When the Sb(Ge)-Ga(Ge) complex in rutile GeO2 in P4_2/mnm is calculated with HSE06, the net spin moment (charge 0) is 0 μB.